SiN2 (Pa-3) was studied in DFT-HSE06, where its calculated band-gap energy equals 6.73 eV.
Within r2SCAN0, Sr3Y8CuF32 (Cm) is found to have a calculated band-gap energy of 7.03 eV.